With DFT-r2SCAN, we obtain for an ordered alloy with V substituting for 1 of 16 Ru atoms in elemental ruthenium (P6₃/mmc) (Ru₁₅V (P6̄m2), uncharged cell, stretched in the [0001] direction with all other strains free to relax) a length of the most stretched Ru–Ru bond at 0% tensile strain of 2.638 Å, a length of the most stretched Ru–Ru bond at 1% tensile strain of 2.654 Å, a length of the most stretched Ru–Ru bond at 2.5% tensile strain of 2.680 Å, a length of the most stretched Ru–Ru bond at 5% tensile strain of 2.723 Å, a length of the most stretched Ru–Ru bond at 7.5% tensile strain of 2.770 Å and a length of the most stretched Ru–Ru bond at 8.8% tensile strain of 2.796 Å.